HfMnAu4(110) slab in P4/mmm, 9.8 Å thick layer; DFT-PBEsol; surface energy 1.30 J/m2
AgAlSe2 in P3m1, (11-20) surface, 5.6 Å film; SevenNet-0 (machine-learned potential); surface energy 0.24 J/m2
Ga2Al2BAs5 in R3m, (11-20) surface, 5.8 Å film; DFT-HSE06; surface energy 0.63 J/m2
Zr3IrNi2Zn3(10-10) slab in P-62m, 18.3 Å thick layer; SevenNet-l3i5 (machine-learned potential); surface energy 1.49 J/m2